Simulation summary

substitutional Cu at the Ru site of the Σ5 (310)[001] symmetric tilt grain boundary in CsCl-type RuAl, Ru-site substitution at the loosest site, GB area per solute 0.84 nm²; r²SCAN (remark: not checked against measurements); segregation energy E_seg (zero: solute substituting in bulk RuAl, negative: bound) 0.04 eV